Calculated properties

PbTh₃ in No. 221 was studied in r²SCAN, where its formation enthalpy equals -0.23 eV/atom.

Al₇Ti₃ in No. 65 was studied in r²SCAN, where its formation enthalpy equals -0.44 eV/atom.

Ag₈Hg₁₆In₇Se₃₂Tc in No. 1 was studied in r2SCAN+rVV10, where its formation enthalpy equals -0.31 eV/atom.

Within r²SCAN, Bi₂MnY₆ in No. 189 is found to have an atomic volume of 29.2 A^3/atom.

Within HSE, InRbTe₂ in No. 122 is found to have a theoretical direct band gap of 1.85 eV and a theoretical band-gap energy (incl. SOC) of 1.70 eV.

GeO₅Pb₃(101) surface in No. 4 was studied in r2SCAN+rVV10, where its semi-local DFT electron affinity (EA) equals 2.77 eV and its E_vac − E_VBM (semilocal DFT) equals 5.50 eV.

Within DD-r2SCANH with spin-orbit coupling, monoclinic La₂O₅Si is found to have a DD-r²SCANH direct–fundamental gap difference Eg,dir − Eg of 0.06 eV.

As₃Ba(221̄) surface in No. 12 was studied in r2SCAN+rVV10, where its work function Φ equals 2.36 eV.

F₆GaGd in No. 148 was studied in HSE, where its theoretical direct band gap equals 9.10 eV and its theoretical band-gap energy (incl. SOC) equals 8.68 eV.

Sb₃Sr₅ in No. 193 was studied in r²SCAN, where its ρ equals 4.52 g/cm³, its decomposition energy (negative if stable) equals -35 meV atom⁻¹, its atomisation energy per atom equals 3.29 eV/atom and its DOS at EF equals 0.04 per eV per atom.

Within r2SCAN+rVV10, Fe4GeC12O12S4 in P-1 is found to have a ρ of 2.37 g/cm³, a decomposition energy (negative if stable) of 307 meV atom⁻¹ and an atomisation energy per atom of 5.61 eV/atom.

Within r2SCAN+U+rVV10, BrCa₂NiO₃ in No. 129 is found to have a formation enthalpy of -2.25 eV/atom.

Within HSE, AgCuIn2Sn2S8 in Imm2 is found to have a theoretical direct band gap of 1.51 eV.

ErLiO₈W₂(100) surface in No. 13 was studied in r²SCAN, where its surface energy equals 0.48 J/m^2.

Within r²SCAN, GaLiMg₂(111) surface in No. 225 is found to have a surface energy of 0.69 J/m^2.

Ba₃InO(110) surface in No. 221 was studied in r²SCAN, where its work function Φ equals 2.07 eV.

Within r²SCAN, Cr₃Ni₇ in No. 12 is found to have a maximum on-site magnetic moment of 2.54 μ_B, a magnetic polarization J of 0.00 T, an absolute value of the spin polarization at EF of 0.00 % and a min(E_non-FM) − EFM of -139 meV per magnetic atom.

Within r²SCAN, AlFe₃Zr₂ in No. 194 is found to have a magnetic moment per atom of 0.00 μB per atom.

Ge₂Sc(151) surface in No. 63 was studied in r2SCAN+rVV10, where its surface energy equals 1.34 J/m^2.

Within r²SCAN, Cu₉GdIn₂ in No. 127 is found to have a ρ of 9.15 g/cm³, a decomposition energy (negative if stable) of 7 meV atom⁻¹, an atomisation energy per atom of 3.81 eV/atom and a DOS at EF of 0.46 per eV per atom.

CaKP in No. 129 was studied in r²SCAN, where its atomic volume equals 31.3 A^3/atom.

Within r²SCAN, Hf5Ge3 in P63/mcm (no spin) is found to have an atomic volume of 19.0 A^3/atom.

Ba₂₄MgO₃₆Sr₁₁ in No. 6 was studied in r2SCAN0, where its theoretical Eg equals 4.57 eV.

Within RPBE, CaIn₄Ni(112) surface in No. 63 is found to have an E_ads(N) from RPBE of 0.50 eV.